{"formula": "Al5GaSe3S3", "case": "free-standing 2D crystal", "xc": "DFT-r2SCAN", "remark": "doubtful: it includes the strain energy of another functional's geometry", "mixing enthalpy ΔH_mix with respect to Ga2SeS and Al2SeS in the same 2D structure [meV per atom]": 3.049}